DFT results

Crystal  Case  Theory  Remark  Bader charge of Li (at the start of migration) [e]  Net spin moment (at the start of migration) [μB]  Distance from Li to its nearest atom (at the start of migration) [Å]  Strain energy of the glass (at the start of migration) [eV]
excess Li atom in non-crystalline GeS2  charge state 0, averaged over cells  r2SCAN  a learned potential made the glass; charge or spin leaves the guest in some cells; the guest binds to a flaw of the glass in some cells  0.91  1  2.51  1.01